DFT results

[GFN1-xTB (tight binding)] trigonal Ge4SiC (P3m1), V_{C}^{0} defect, 24-site supercell: density of states within about 0.4 eV of the Fermi energy = 0.308 states/eV per atom
[DFT (LDA)] WS2, neutral S-on-W antisite in a sheet, 36-atom cell, W-rich (remark: doubtful: it includes the strain energy of another functional's geometry): formation energy = 7.29 eV